According to OFR2, a silicon-for-titanium substitution in MoSi2-type PdTi2 (on 1 of 18 sublattice sites) has a DOS near E_F (about ±0.4 eV) of 0.775 states/eV per atom.
According to r2SCAN, V substituting for Ni in L10 NiFe (space group P4/mmm) (25% V) (remark: doubtful) has a DOS near E_F (about ±0.4 eV) of 0.720 states/eV per atom, a degree of spin polarisation around E_F of -61.71 %, a net μ_spin per cell of 10.26 μB and a maximum spin magnetic moment on a single atom of 2.769 μB.
At the r2SCAN level, a neutral palladium vacancy (next to 6 Cu and 6 Pd) in Cu4Pd5 (space group #139) (periodic cell with 27 atoms) shows a DOS near E_F (about ±0.4 eV) of 0.838 states/eV per atom.
According to HSE06, a samarium-for-yttrium substitution in GaScY (space group #129) (on 1 of 8 sublattice sites) (remark: doubtful: the cells may be in different spin or electronic states, so their differences needn't come from the stated change) has a DOS near E_F (about ±0.4 eV) of 0.554 states/eV per atom and a net μ_spin per cell of 14.21 μB.